Calculations on TaNbC(11-20) surface [P3m1] (t_film = 6.3 Å) with DFT-PBE yield a work function of 3.5 eV. Calculations on Mo2Ga5(100) surface [P4/mbm] (t_film = 4.6 Å) with DFT (LDA) yield a work function of 4.4 eV. With rev-vdW-DF2, we obtain for a sheet of VBr3 [R-3] (1 layer) a work function of 5.7 eV. Calculations on Heusler VMn2Al(110) surface (t_film = 8.1 Å) with DFT (r2SCAN) (remark: doubtful) yield a work function of 4.9 eV. With DFT (r2SCAN), we obtain for LiAg2(0001) surface [P-3m1] (t_film = 13.7 Å) a work function of 3.9 eV. Calculations on Fe2SeTe(11-20) surface [P-6m2] (t_film = 7.8 Å) with PW91 (remark: doubtful) yield a work function of 4.5 eV. Calculations on a freestanding sheet of ZrSnSeS3 with DFT (LDA) yield a work function of 6.2 eV. Calculations on TaNbFe4Al2(11-20) surface [R-3m] (t_film = 10.4 Å) with DFT-PBEsol (remark: doubtful) yield a work function of 4.6 eV. With DFT (LDA), we obtain for a sheet of ZrTiSe4 [P2/m] (2 layers) a work function of 5.6 eV. With DFT-PBE, we obtain for fluorite-type cobalt disilicide(110) surface (t_film = 3.8 Å) a work function of 4.6 eV. As measured, CoSi2 (Fm-3m) has a work function of 4.62 eV (polycrystal). Calculations on WMoN(110) surface [I4_1md] (t_film = 4.5 Å) with WC yield a work function of 4.3 eV. Calculations on Nb4CrN5(001) surface [I4/mmm] (t_film = 11.0 Å) with DFT-PBEsol (remark: not the ground state) yield a work function of 3.3 eV. With DFT (r2SCAN), we obtain for titanium monosilicide(010) surface [Cmmm] (t_film = 6.3 Å) a work function of 3.5 eV. Calculations on a (10-10) film of TiS (about 8 Å thick) with DFT-PBE yield a work function of 3.9 eV. Calculations on NiAs-type chromium antimonide(10-10) surface (t_film = 6.8 Å) with DFT-PBEsol yield a work function of 4.8 eV. With DFT-PBE, we obtain for the (110) surface of SrAg2 [Imma] (4.0 Å film) a work function of 2.3 eV. Calculations on the (100) surface of Ti4CN [I-4m2] (4.2 Å film) with DFT-PBEsol yield a work function of 3.6 eV. Calculations on Ni2AlBi(100) surface [Pmn2_1] (t_film = 7.9 Å) with DFT-PBE yield a work function of 4.2 eV. With PW91, we obtain for a slab cut parallel to the (100) plane of PdSn (around 9 angstroms thick, outermost tin swapped out for bismuth) a work function of 4.2 eV. With DFT-PBEsol, we obtain for Pt3In2(0001) surface [P6_3/mmc] (t_film = 20.6 Å) a work function of 4.9 eV. With DFT-PBEsol, we obtain for TiCoNi2Al2(010) surface [Amm2] (t_film = 8.3 Å) a work function of 4.7 eV. Calculations on the (100) surface of WMnAs [P4/nmm] (3.8 Å film) with DFT-PBE (remark: doubtful) yield a work function of 4.6 eV. With SCAN, we obtain for B33 ZrNi(001) surface (t_film = 8.1 Å) a work function of 4.0 eV. Calculations on IrMoO5(010) surface [Amm2] (t_film = 5.9 Å) with DFT-PBE yield a work function of 5.5 eV.